formula & system & theory & remark & oxygen K-edge photoabsorption cross section at peak 1 of 2 [Mb] & oxygen K-edge photoabsorption cross section at peak 2 of 2 [Mb] \\
\hline
low-density amorphous InGaZnO$_4$ (5.53 g/cm³) & O atom (neighbours Ga at 1.80 Å (which has 4 O), Zn at 1.87 Å (4 O), Zn at 1.97 Å (4 O)), defect-free, melt-quenched sample 1, broadened by 1 eV, energy scale aligned to the experimental peak of ZnO & r2SCAN with a full core hole & not checked against measurements; a learned potential made the glass & 1.18 & 0.48 \\
a-InGaZnO (In:Ga:Zn = 1:1:2) & O atom (of a hydroxyl; neighbours Zn at 1.92 Å (which has 4 O), Zn at 2.01 Å (4 O), In at 2.45 Å (6 O); H at 0.988 Å; 0.99 Å from the defect) at interstitial H (charge +1; as a hydroxyl; nearest metals Zn at 2.3 Å, Zn at 2.5 Å, Ga at 2.5 Å, In at 2.9 Å and Ga at 3.0 Å), broadened by 1 eV, energy scale aligned to the experimental peak of ZnO & LAK with a full core hole on r2SCAN geometries & not checked against measurements; a learned potential made the glass & 1.54 & 0.36 \\